| formula | symmetry | theory | energy of formation [eV/atom] |
|---|---|---|---|
| intermetallic Sr₂Pd₂Zn₃ | C2/m, #12 | GGA-PBEsol | -0.5 |